DFT results

- Sc2 Si1 Te1 (R3̄m, rhombohedral): r2SCAN meta-GGA magnetization M 0.00 μB/atom
- Ge5Se4S (C2/m): HSE06 hybrid DFT computed bandgap 0.09 eV
- Ti2V4O9 (P-3c1): r²SCAN+U computed bandgap 0.99 eV
- Lu2MnSe4 (Fd-3m): r2SCAN meta-GGA enthalpy of formation -1.76 eV atom⁻¹